First-principles data

1. O hopping along Si⁰-Si³⁺-O at a Si(001)/SiO2 interface, model B (entry 4: Si-Si 2.36 Å, Si-O-Si 134°): PET-MAD (a learned potential) energy change in the hop 5.88 eV, migration barrier 6.17 eV
2. Al hopping along O-Si⁴⁺-O in amorphous SiO2, model C (around 60: Si-O-Si 131° and 129°): PET-MAD (a learned potential) energy change in the hop -1.21 eV, migration barrier 1.53 eV